First-principles data

PBEsol on HSE06 geometries run on beta-Ga2O3, iron at the gallium position adjacent to zinc at the gallium position (FeGa–ZnGa), charge 0, spin 2, on the Ga site with 4 O at a mean 1.84 Å and the Ga site with 6 O at a mean 2.00 Å, about C1 symmetry finished: net spin on all the Fe atoms = 3.15 electrons, net spin on all the Ga atoms = 0.05 electrons, net spin on all the O atoms = 0.78 electrons, net spin on all the Zn atoms = 0.02 electrons